Within DFT-r2SCAN, tetragonal ordered Hf<sub>1.5</sub>Zr<sub>0.5</sub>Mn in P4/mmm is found to have a magnetic moment of 0.00 μB per atom.
monoclinic Sb<sub>2</sub>Se in C2/m was studied in r2SCAN+rVV10, where its mean Bader basin volume (Sb) equals 26.9 Å³ and its mean Bader basin volume (Se) equals 28.4 Å³.